tetragonal CeSr2NaF8 in I-4m2, No. 119; r2SCAN+U; theoretical energy band gap: 2.03 eV
Y6CoCl10 in P-1; r2SCAN+rVV10; effective mass of electrons: 21.00 m_e
Li2Sr3 in P42/mnm; r2SCAN meta-GGA; shortest Li–Li bond length: 3.16 angstrom; first-neighbor distance r(Li–Sr): 3.66 angstrom
In3GaO6 in R-3; r2SCAN meta-GGA; Ga 4p orbital occupancy per atom: 0.7; occupied Ga 4p band centre relative to the VBM: -3.18 eV; O 2p orbital occupancy per atom: 4.9; occupied O 2p band centre relative to the VBM: -1.96 eV
PtAg5Au4 in P4/mmm; r2SCAN meta-GGA; real part of the dielectric function at 633 nm: -14; imaginary relative permittivity (2nk) at 633 nm: 7.9
rhombohedral Al4AuYGe2 in R-3m, No. 166; r2SCAN meta-GGA; Ge 4s orbital occupancy per atom: 1.3; mean energy of the filled germanium 4s states measured from the Fermi level: -9.48 eV; Ge 4p orbital occupancy per atom: 3.2; mean energy of the filled germanium 4p states measured from the Fermi level: -3.44 eV
orthorhombic Re2U; r2SCAN meta-GGA; N(EF) including spin-orbit coupling: 1.36 per eV per atom
tetragonal SnAlAgS4 in I-4, No. 82; r2SCAN meta-GGA; r2SCAN gap without SOC: 2.04 eV
triclinic LaCuFeO6 in P1, No. 1; r2SCAN+U; magnitude of the Cu quadrupole coupling constant: 61.4 MHz; Cu NQR frequency ν_NQR (highest line): 33.2 MHz; Vzz at the Fe nucleus: 5.16 ×10²¹ V/m²; ηQ(Fe): 0.28
Fe(H3PO4)2(H2PO4)2 in P-1; r2SCAN+U+rVV10; volume magnetization μ0M: 0.16 T
LaC2AtO6 in C2/c; HSE06 hybrid DFT; theoretical energy band gap: 3.89 eV
Pt2Cu in Cmcm; r2SCAN meta-GGA; N(EF) including spin-orbit coupling: 0.74 per eV per atom; cohesive energy with SOC: 4.85 eV per atom